Calculated properties

Formula & Symmetry & System & Functional & Remark & Result \\
\hline
NiAs-type chromium antimonide & - & opposite spins on successive (0001) layers & DFT (PBEsol) & doubtful & density of states within about 0.4 eV of the Fermi level 0.399 states/eV per atom \\
Ag2CuIn & P3m1 & - & DFT-LDA & - & density of states within about 0.4 eV of the Fermi level 0.306 states/eV per atom \\
W$_{3}$TiS$_{2}$Se$_{6}$ & Pm, No. 6 & - & GFN1-xTB (tight binding) & - & density of states within about 0.4 eV of the Fermi level 0.375 states/eV per atom \\
W2SnMoSe4Te4 & Cm & +1% biaxial strain in the (100) plane & DFT (PBE) & - & density of states within about 0.4 eV of the Fermi level 0.244 states/eV per atom \\
TaV$_{4}$WC$_{6}$ & P$\bar{6}$, No. 174 & biaxial ε$_{∥}$ = +0.8%, (0001) plane & DFT (r2SCAN) & - & density of states within about 0.4 eV of the Fermi level 0.836 states/eV per atom; energy relative to the unstrained cell 2.425 meV/atom; mean in-plane stress, positive in tension 4.840 GPa \\
LaSi$_{6}$ & P4/nbm, No. 125 & in the LaAl$_{6}$ lattice & DFT (PBE) & - & density of states within about 0.4 eV of the Fermi level 0.513 states/eV per atom \\
Ta$_{2}$Pt$_{2}$SSe$_{7}$ & Pm, No. 6 & biaxial ε$_{∥}$ = +2.25%, (001) plane & DFT-LDA & - & density of states within about 0.4 eV of the Fermi level 0.372 states/eV per atom \\
W$_{3}$AlC$_{2}$ & P6$_{3}$/mmc, No. 194 & - & DFT-LDA & - & density of states within about 0.4 eV of the Fermi level 0.661 states/eV per atom \\
YTaFe$_{4}$ & P$\bar{6}$m2, No. 187 & FM ordering & DFT (PBE) & - & density of states within about 0.4 eV of the Fermi level 0.999 states/eV per atom; spin polarisation near the Fermi level -11.45 %; largest spin moment on one atom 1.901 μB \\
antiperovskite Mn$_{3}$GaC & Pm$\bar{3}$m, No. 221 & spin-paired calculation & DFT (PBEsol) & - & density of states within about 0.4 eV of the Fermi level 1.514 states/eV per atom; energy relative to the ferromagnetic start 128.6 meV per Mn atom \\
HfZr$_{2}$N$_{3}$ & Cmcm, No. 63 & biaxial ε$_{∥}$ = -2%, (001) plane & LAK & - & density of states within about 0.4 eV of the Fermi level 0.283 states/eV per atom \\
ZrVSe$_{4}$ & Pc, No. 7 & biaxial ε$_{∥}$ = -1.2%, (001) plane & DFT (PBEsol) & - & density of states within about 0.4 eV of the Fermi level 0.366 states/eV per atom; spin polarisation near the Fermi level 69.49 %; largest spin moment on one atom 1.122 μB; energy relative to the unstrained cell 2.373 meV/atom; mean in-plane stress, positive in tension -1.488 GPa \\
Sn2Mo2SSe7 & P3m1 & +1.6% biaxial strain in the (11-20) plane & DFT-LDA & - & density of states within about 0.4 eV of the Fermi level 0.387 states/eV per atom \\
Cu$_{2}$NiSe$_{3}$ & P$\bar{6}$m2, No. 187 & - & DFT (PBEsol) & - & density of states within about 0.4 eV of the Fermi level 0.692 states/eV per atom \\
HfMoN$_{2}$ & P$\bar{6}$, No. 174 & uniaxial strain ∥ [0001]: +1% & DFT (PBEsol) & - & density of states within about 0.4 eV of the Fermi level 0.194 states/eV per atom; energy relative to the unstrained cell 1.844 meV/atom; uniaxial stress, positive in tension 5.257 GPa \\
HfZrNb2O8 & P-4m2 & -1.5% biaxial strain in the (001) plane & DFT-LDA & doubtful & density of states within about 0.4 eV of the Fermi level 0.524 states/eV per atom \\